DFT results

DFT (PBEsol) gives a neutral Y vacancy (site 2 of 3) in Y5RhAu4 (P4/mmm) (40-atom cell) a density of states within about 0.4 eV of the Fermi energy of 0.660 states/eV per atom.
DFT (PBEsol) gives Au₂Pd₅Fe (I4/mmm, No. 139) a density of states within about 0.4 eV of the Fermi energy of 1.059 states/eV per atom and a largest atomic spin magnetic moment of 3.371 μ_B.
HSE06 hybrid DFT gives Au_Ag in AgNiMg₂ (P4/mmm, No. 123) (1 in 8) a density of states within about 0.4 eV of the Fermi energy of 0.327 states/eV per atom.
DFT (PBEsol) predicts that Sc substituting for Nb in NbVGe2Sb2 (P4mm) (1 in 4) has a density of states within about 0.4 eV of the Fermi energy of 0.389 states/eV per atom.
r2SCAN+SOC gives In_Sr× (5-fold site) in SnIn₅Sr₃Ba₂ (P6̄m2, No. 187) (33-atom cell) a density of states within about 0.4 eV of the Fermi energy of 0.432 states/eV per atom.
DFT-LDA predicts that AlCuRh₁₄ (P4/mmm, No. 123) has a density of states within about 0.4 eV of the Fermi energy of 1.300 states/eV per atom.
MS1 gives Bi_W in hP12-tungsten diboride (P6₃/mmc, No. 194) (6.25% Bi) a density of states within about 0.4 eV of the Fermi energy of 0.278 states/eV per atom.
HSE06 hybrid DFT predicts that a neutral Al vacancy (4-fold site) in Y2Pt4Al3Ge (P-4m2) (30-atom cell) has a density of states within about 0.4 eV of the Fermi energy of 0.368 states/eV per atom.
HSE06 hybrid DFT predicts that Li₅Ni₇ (Pmm2, No. 25) has a density of states within about 0.4 eV of the Fermi energy of 0.269 states/eV per atom, a near-E_F spin polarization of -14.63 % and a largest atomic spin magnetic moment of 0.803 μ_B.
r2SCAN meta-GGA gives Ni₂PdIrTa₄Si₈ (Cm, No. 8) a density of states within about 0.4 eV of the Fermi energy of 0.391 states/eV per atom and a formation energy referenced to the Pm phases of Ta₂PdNiSi₄ and Ta₂IrNiSi₄ of 9.208 meV atom⁻¹.
SOGGA11 gives Ti4Cu2AlPt3 (Amm2) a density of states within about 0.4 eV of the Fermi energy of 0.948 states/eV per atom.
DFT (PBEsol) gives Si_Sb in NiRhMg₂Sb₂ (C2/c, No. 15) (1 in 8) a density of states within about 0.4 eV of the Fermi energy of 0.555 states/eV per atom.
rev-vdW-DF2 gives Au₇InGe₂ (I4/mmm, No. 139) a density of states within about 0.4 eV of the Fermi energy of 0.345 states/eV per atom.
HSE06 hybrid DFT gives Sn substituting for In (site 2 of 2) in Y9In3N2 (P-3m1) (1 in 6) a density of states within about 0.4 eV of the Fermi energy of 0.648 states/eV per atom.
HSE06 hybrid DFT gives Cd substituting for Si in Nb3Si2 (P4/mbm) (1 in 12) a density of states within about 0.4 eV of the Fermi energy of 0.412 states/eV per atom.
HISS predicts that C_B in CoLaBN (P4/nmm, No. 129) (1 in 8) has a density of states within about 0.4 eV of the Fermi energy of 0.060 states/eV per atom.
r2SCAN meta-GGA predicts that a neutral Sn vacancy (site 3 of 4) in CdSn7O8 (Pmm2) (32-atom cell) has a density of states within about 0.4 eV of the Fermi energy of 0.126 states/eV per atom.
r2SCAN+SOC predicts that Cd substituting for Ir (next to 3 Ir and 7 Si) in Ir4Si5 (P21/m) (1 in 16) has a density of states within about 0.4 eV of the Fermi energy of 0.159 states/eV per atom.
r2SCAN-L gives V_Nb× (site 1 of 2) in TiNb₂Ta₄C₇ (Cm, No. 8) (42-atom cell) a density of states within about 0.4 eV of the Fermi energy of 0.290 states/eV per atom.
r2SCAN meta-GGA predicts that P_Sb× in Sc₂Ba₂Sb₂P (I4/mmm, No. 139) (35-atom cell) has a density of states within about 0.4 eV of the Fermi energy of 0.758 states/eV per atom.
r2SCAN+rVV10 predicts that Ag substituting for Mo in Nb2TiMoC4 (I-4m2) (1 in 4) has a density of states within about 0.4 eV of the Fermi energy of 0.397 states/eV per atom.
DFT (PBEsol) gives RhCo₃Mg₄Si₂ (Amm2, No. 38) a density of states within about 0.4 eV of the Fermi energy of 0.552 states/eV per atom and a formation energy referenced to the P4/mbm phases of Mg₂Co₂Si and Mg₂Rh₂Si of 7.031 meV atom⁻¹.
r2SCAN-L gives Hf9TiN4 (P1) (far pair) a density of states within about 0.4 eV of the Fermi energy of 0.566 states/eV per atom.
optB86b-vdW predicts that InAg₂Rh (P4/mmm, No. 123) has a density of states within about 0.4 eV of the Fermi energy of 0.289 states/eV per atom.
optB88-vdW gives La2Pd4Ga3Al (P-4m2) a density of states within about 0.4 eV of the Fermi energy of 0.682 states/eV per atom.
r2SCAN+SOC gives V_C× (next to 3 Ta and 3 Ti) in Ti₃Ta₂C₅ (R3̄m, No. 166) (40-atom cell) a density of states within about 0.4 eV of the Fermi energy of 0.252 states/eV per atom.
HSE06 hybrid DFT predicts that Al_Sn in Sn₂In₄Au₃ (P3̄m1, No. 164) (1 in 8) has a density of states within about 0.4 eV of the Fermi energy of 0.293 states/eV per atom.
DFT-LDA gives a neutral Zn-on-Y antisite (14-fold site) in Y3RhZn2 (P4/mmm) (24-atom cell) a density of states within about 0.4 eV of the Fermi energy of 0.711 states/eV per atom.
r2SCAN meta-GGA gives Ir2CoPt (R3m) a density of states within about 0.4 eV of the Fermi energy of 1.077 states/eV per atom, a near-E_F spin polarization of -17.47 % and a largest atomic spin magnetic moment of 2.051 μ_B.
r2SCAN+rVV10 predicts that C15 Ni₂Zr has a density of states within about 0.4 eV of the Fermi energy of 0.964 states/eV per atom.
HSE06 hybrid DFT gives NiCo₃Fe₄B₄ (Amm2, No. 38) (remark: doubtful: the cells may be in different spin or electronic states, so their differences needn't come from the stated change) a density of states within about 0.4 eV of the Fermi energy of 0.267 states/eV per atom, a near-E_F spin polarization of -13.32 % and a largest atomic spin magnetic moment of 2.916 μ_B.
HISS gives S_N (next to 2 Hf and 4 Zr) in Zr₂Hf₂N₃ (P1̄, No. 2) (1 in 12) a density of states within about 0.4 eV of the Fermi energy of 0.315 states/eV per atom.